compound  space group  case  functional  result
WPSb  Cmc21  (010) surface, 12.1 Å film  PBEsol  mean nearest-neighbor separation 2.468 Å; height difference between the highest and lowest nuclei in the film 11.44 Å; shortest interatomic distance 2.355 Å
ScPt3  -  (111)-cut slab, about 9 Å thick, with Zn for the outermost Sc  PBE  mean nearest-neighbor separation 2.774 Å; vertical distance between the top and bottom atoms 6.891 Å; dNN between a substituted site and the rest of the film 2.825 Å
Mo4Se5STe2  -  2D sheet  r2SCAN  mean nearest-neighbor separation 2.529 Å; vertical distance between the top and bottom atoms 3.849 Å; a 3.361 Å; cell parameter along the b axis 11.60 Å; average distance from S to its 3 nearest neighbors 2.413 Å; average distance from Se to its 3 nearest neighbors 2.536 Å
MgPb(001) surface  No. 12  5.4 Å film  PBE  mean nearest-neighbor separation 3.184 Å; height difference between the highest and lowest nuclei in the film 3.224 Å; shortest interatomic distance 3.184 Å
chalcopyrite CdGeAs2(110) surface  -  4.2 Å film  PBEsol  mean nearest-neighbor separation 2.416 Å; height difference between the highest and lowest nuclei in the film 3.226 Å; shortest interatomic distance 2.352 Å
C  No. 166  2D sheet, 2 layers  rVV10  mean nearest-neighbor separation 1.426 Å; vertical distance between the top and bottom atoms 3.611 Å; avg. interlayer spacing 3.611 Å
AlGaO3(0001) surface  No. 148  13.3 Å film  PBEsol  mean nearest-neighbor separation 1.863 Å; height difference between the highest and lowest nuclei in the film 11.31 Å; shortest interatomic distance 1.775 Å
rutile HfO2(100) surface  No. 136  9.6 Å film  PBEsol  mean nearest-neighbor separation 1.995 Å; height difference between the highest and lowest nuclei in the film 9.160 Å; shortest interatomic distance 1.969 Å
Ge2SiN4(010) surface  No. 11  7.6 Å film  PBE  mean nearest-neighbor separation 1.752 Å; height difference between the highest and lowest nuclei in the film 6.705 Å; shortest interatomic distance 1.627 Å
InGaNAs(11-20) surface  No. 160  5.4 Å film  r2SCAN  mean nearest-neighbor separation 2.143 Å; height difference between the highest and lowest nuclei in the film 4.788 Å; shortest interatomic distance 1.905 Å
TiS2  No. 164  2D sheet, 1 layer  PBE+D3(BJ)  mean nearest-neighbor separation 2.415 Å; vertical distance between the top and bottom atoms 2.868 Å; a 3.366 Å
CdI2-type MgBr2  No. 164  2D sheet, 1 layer  PBE+D3(BJ)  mean nearest-neighbor separation 2.675 Å; vertical distance between the top and bottom atoms 3.034 Å; a 3.817 Å
RhCo2(010) surface  No. 71  5.4 Å film  PBE  mean nearest-neighbor separation 2.515 Å; height difference between the highest and lowest nuclei in the film 3.624 Å; shortest interatomic distance 2.500 Å
Ta2WSi6  -  (001)-cut slab, about 13 Å thick ({0001} on the underlying hexagonal axes), with Hf for the outermost Ta  PBE  mean nearest-neighbor separation 2.576 Å; vertical distance between the top and bottom atoms 11.18 Å; dNN between a substituted site and the rest of the film 2.668 Å
S(001) surface  No. 65  10.3 Å film  PBE  mean nearest-neighbor separation 2.345 Å; height difference between the highest and lowest nuclei in the film 8.010 Å; shortest interatomic distance 2.106 Å
PdNi2(101) surface  No. 139  12.9 Å film  PBE  mean nearest-neighbor separation 2.472 Å; height difference between the highest and lowest nuclei in the film 11.50 Å; shortest interatomic distance 2.383 Å